First-principles data

RPBE//rev-vdW-DF2 predicts that *Al(C<sub>2</sub>H<sub>5</sub>)F → *AlF + *C<sub>2</sub>H<sub>5</sub> on the Al-terminated (100) facet of RuAl has an activation barrier from the adsorbed reactant of 0.70 eV.